First-principles data

r2SCAN meta-GGA gives CrMnNa2Se4 (P2/m, #10) a magnetization M of 0.88 μ_B/atom.
r2SCAN meta-GGA gives Pt9Cr2V (P4/mmm, #123) a magnetization M of 0.59 μ_B/atom.
r2SCAN meta-GGA gives AlZn2Mn (P4/mmm, #123) a magnetization M of 0.74 μ_B/atom.
r2SCAN+rVV10 gives PuCsCl4 (P21/c, #14) a magnetization M of 0.83 μ_B/atom.
r2SCAN meta-GGA predicts that Au8Ni4Ca (I4/mmm, #139) has a magnetization M of 0.00 μ_B/atom.
r2SCAN+rVV10 gives C24H24MnN2O8 (P-1, #2) a magnetization M of 0.08 μ_B/atom.
r2SCAN meta-GGA gives Pd4NbZr5 (P4/mmm, #123) a magnetization M of 0.04 μ_B/atom.
r2SCAN+rVV10 predicts that VSbSe4 (C2/m, #12) has a magnetization M of 0.00 μ_B/atom.
r2SCAN+rVV10 gives UPb3Na2Te6 (C2/m, #12) a magnetization M of 0.00 μ_B/atom.
r2SCAN+U+rVV10 gives MnCuBr6 (P-1, #2) a magnetization M of 0.00 μ_B/atom.
r2SCAN meta-GGA predicts that RuBaO4 (P21/c, #14) has a magnetization M of 0.00 μ_B/atom.
r2SCAN+rVV10 gives C10H18Cl3EuN2O5 (P-1, #2) a magnetization M of 0.15 μ_B/atom.
r2SCAN+U gives CuMnTaO6 (P42nm) a magnetization M of 0.00 μ_B/atom.
r2SCAN+U gives RaWF6 (C2/m) a magnetization M of 0.25 μ_B/atom.
r2SCAN meta-GGA gives RuY6O12 (R-3, #148) a magnetization M of 0.11 μ_B/atom.
r2SCAN meta-GGA gives CrMg2BaH8 (P-3m1, #164) a magnetization M of 0.17 μ_B/atom.
r2SCAN meta-GGA gives CoLa4Sb (P21/m, #11) a magnetization M of 0.00 μ_B/atom.
r2SCAN+U+rVV10 predicts that PdFe2RbCl8 (C2/m, #12) has a magnetization M of 0.00 μ_B/atom.
r2SCAN+U predicts that U3PaTl4O12 (Im-3m, #229) has a magnetization M of 0.00 μ_B/atom.
r2SCAN meta-GGA gives Ca2NpO5 (C2/c) a magnetization M of 0.12 μ_B/atom.
r2SCAN+U+rVV10 predicts that CdCl2-type CoCl2 has a magnetization M of 0.00 μ_B/atom.
r2SCAN meta-GGA predicts that BiEuRa2O6 (C2/m, #12) has a magnetization M of 0.00 μ_B/atom.
r2SCAN meta-GGA predicts that YCe2LaP4 (P2/m, #10) has a magnetization M of 0.21 μ_B/atom.
r2SCAN+rVV10 predicts that CoLa3Sb (Pm-3m, #221) has a magnetization M of 0.00 μ_B/atom.